Computed values

oxidative addition reaction Pt(CH$_{3}$)$_{2}$ + HF → PtH(CH$_{3}$)$_{2}$F in the gas phase
functional: r2SCAN-D4//ωB97X-D3(BJ)
remark: the same calculation in ωB97M-V missed its lab check on transition metals' reaction enthalpies
reaction enthalpy at 298 K: -43.2 kJ/mol

4H-SiC (space group P63mc), Al on Si's site next to B on C's site, 4H polytype, charge -1, spin 1/2, on the hexagonal site of Si and the quasi-cubic site of C, about Cs symmetry, nucleus: Si with 3 C at 1.89 to 1.90 Å and 1 B at 1.91 Å, 1.91 Å from the atom with the most spin
functional: r2SCAN on HSE06 geometries
remark: the isotropic part lacks core polarization
isotropic ²⁹Si hyperfine coupling a: 21.2 MHz
axial ²⁹Si hyperfine coupling b (A∥ = a + 2b): 1.01 MHz